Simulation summary

C13H18ClNO2 (P-1) was studied in r2SCAN+rVV10, where its H–N nearest-neighbor distance equals 1.03 Å, its C–H nearest-neighbor distance equals 1.08 Å, its C–O nearest-neighbor distance equals 1.26 Å, its minimum C–C interatomic distance equals 1.34 Å and its C–Cl nearest-neighbor distance equals 1.74 Å. La2MgNi3Sn4 (P-4m2) was studied in r2SCAN, where its Ni–Sn nearest-neighbor distance equals 2.53 Å, its Mg–Sn nearest-neighbor distance equals 2.74 Å and its La–Sn nearest-neighbor distance equals 3.38 Å. Hf2CoIr (Fm-3m) was studied in r2SCAN, where its Hf–Co nearest-neighbor distance equals 2.79 Å and its Hf–Ir nearest-neighbor distance equals 2.79 Å. In2Ni9Y (P4/mbm) was studied in r2SCAN, where its minimum Ni–Ni interatomic distance equals 2.36 Å, its Ni–In nearest-neighbor distance equals 2.60 Å and its Y–Ni nearest-neighbor distance equals 3.00 Å. AgNiY2 (P4/mmm) was studied in r2SCAN, where its Y–Ni nearest-neighbor distance equals 2.94 Å and its Y–Ag nearest-neighbor distance equals 3.13 Å. Zr4PtZn (I422) was studied in r2SCAN, where its Pt–Zn nearest-neighbor distance equals 2.66 Å and its Zr–Pt nearest-neighbor distance equals 2.87 Å. LaCe5N6 (C2/m) was studied in r2SCAN, where its Ce–N nearest-neighbor distance equals 2.47 Å and its La–N nearest-neighbor distance equals 2.64 Å. Cu2Pt9Rh (P4/mmm) was studied in r2SCAN, where its minimum Pt–Pt interatomic distance equals 2.72 Å, its Pt–Cu nearest-neighbor distance equals 2.73 Å and its Rh–Pt nearest-neighbor distance equals 2.74 Å. Within r2SCAN, Ce3Y5N8 (R-3m) is found to have an Y–N nearest-neighbor distance of 2.46 Å and a Ce–N nearest-neighbor distance of 2.49 Å. ZnAgCuZr (F-43m) was studied in r2SCAN, where its Cu–Ag nearest-neighbor distance equals 2.74 Å, its Zr–Cu nearest-neighbor distance equals 2.74 Å and its Zr–Zn nearest-neighbor distance equals 2.74 Å. Ba2Pd6SbTe (C2/m) was studied in r2SCAN, where its Pd–Sb nearest-neighbor distance equals 2.60 Å, its Pd–Te nearest-neighbor distance equals 2.65 Å and its Ba–Pd nearest-neighbor distance equals 3.27 Å. Sc4Co2NiGa (R-3m) was studied in r2SCAN, where its Sc–Ni nearest-neighbor distance equals 2.71 Å, its Sc–Co nearest-neighbor distance equals 2.74 Å and its Sc–Ga nearest-neighbor distance equals 2.81 Å.